First-principles data

1. trigonal MnPdIrO₆ (manganese palladium iridium oxide) [P-31c]: r2SCAN+U 2p orbital population per O atom (occupied states) 4.8, centroid of the occupied O 2p PDOS (EF = 0) -4.02 eV
2. BaIn2O4 [Fd-3m]: r2SCAN 2p orbital population per O atom (occupied states) 5.1, occupied O 2p band center relative to the valence band maximum -1.50 eV
3. NaGaGe₂O₆ clinopyroxene: r2SCAN 4p orbital population per Ge atom (occupied states) 1.0, occupied Ge 4p band center relative to the valence band maximum -3.98 eV, 2p orbital population per O atom (occupied states) 5.0, occupied O 2p band center relative to the valence band maximum -2.19 eV
4. monoclinic RhPt₂Cu₈ intermetallic [C2/m]: r2SCAN 4d orbital population per Rh atom (occupied states) 8.7, centroid of the occupied Rh 4d PDOS (EF = 0) -2.09 eV, 5d orbital population per Pt atom (occupied states) 9.2, centroid of the occupied Pt 5d PDOS (EF = 0) -3.26 eV, 3d orbital population per Cu atom (occupied states) 9.8, centroid of the occupied Cu 3d PDOS (EF = 0) -2.68 eV